| formula | space group | case | method | remark | result |
|---|---|---|---|---|---|
| amorphous In-Ga-Zn oxide (In:Ga:Zn = 1:3:2) | - | In atom (bonded to 5 O and 1 H; to 6 O without the defect; 1.89 Å from the defect) at an O vacancy holding one H (charge -1; as H on metal; the missing O was bonded to 1 In, 1 Ga and 2 Zn; nearest metals Zn at 1.4 Å, Ga at 1.6 Å, Zn at 2.3 Å, In at 2.4 Å and Ga at 3.4 Å) | HSE06 on r2SCAN geometries | such values missed their lab check, which had only other elements; a learned potential made the glass; it may ionize in a larger cell; metals trap two of the electrons, and in HSE06 such forms are almost never as stable as charge +1 | ¹¹⁵In quadrupolar coupling constant C_Q -165 MHz |
| 2L MoSe2 (parallel, AbA/AbA) | - | biaxially strained by +1%, stacking written from the bottom layer up, anion sites capitalized | DFT (LDA) | not checked against measurements | energy difference ΔE with respect to the AbA BcB stacking order 78.62 meV per unit cell; interlayer gap Δz between the interfacial atomic planes 3.798 angstrom |
| rutile TiO2 with 1 Ti replaced by Mg and 1 oxygen vacancy in a supercell of 8 formula units | - | lowest in energy of the arrangements tried, relaxed to σij = 0, Cm space group | DFT-PBEsol | not checked against measurements | calculated energy gap 2.2 eV |
| clean alpha-Al2O3 (0001) | - | ordered monolayer of the thiol C8H18S (R-SH → RS* + H*, R = octyl, H* on a surface anion), 3.41 molecules per square nanometre, with 2 in the computational cell | rev-vdW-DF2 | - | number of gauche dihedrals in the tail chains 0 per cell; mean number of surface anchoring bonds 1 per molecule; average length of the bonds between the molecule's sulfur and surface aluminum 2.21 angstrom |
| amorphous In-Ga-Zn-O (In:Ga:Zn = 2:1:3) | - | Ga atom (bonded to 4 O at 1.84 to 1.89 Å) (the higher in coupling of 2 such), pristine structure from quench run 2 | HSE06 on r2SCAN geometries | such values missed their lab check; a learned potential made the glass | NQCC C_Q for Ga-71 16.0 MHz |
| Si–Ge bond cleavage in SiH(GeH3)2-GeH3 (a cluster model of SiGe) by OH⁻ in aqueous solution | - | associative pathway, 3 additional explicit waters, etchant concentration 1 mol/L | PBE0-D3(BJ)/SMD//B3LYP-D4 | this method missed its lab check; ωB97M-V's barriers for Ge and SiGe are far above those from measured etch rates | ΔG‡ at 25 °C (maximum rise in G from the reactants or any prior minimum) 60.9 kJ/mol; common logarithm of the transition-state theory (TST) rate per bond per second in 1 molar etchant at 25 °C 2.1 |
| Si2N2O | Cmc21 | Fe on Si's site, charge +1, spin 3/2, about C1 symmetry, nucleus: Fe with 1 O at 1.74 Å and 3 N at 1.79 to 1.80 Å, part of the defect and with the most spin | DFT-HSE06 | the ground state is unsure | spin-up minus spin-down electron count in the atom's Voronoi cell 3.036 electrons; s-projected spin magnetization within the atom's PAW sphere 0.016 electrons; PAW-sphere p spin population of the atom 0.045 electrons; d-projected spin magnetization within the atom's PAW sphere 2.917 electrons |
| polar orthorhombic (Pca21) HfO2 with Si on 6.25% of the cation sites | - | 0% biaxially strained (001) film, disorder represented by a single Hf30Si2O64 SQS, concerted polarization flip, polar and spacer layers exchanging roles | HSE06 on r2SCAN+rVV10 geometries | - | calculated energy gap (at the transition state) 6.2 eV |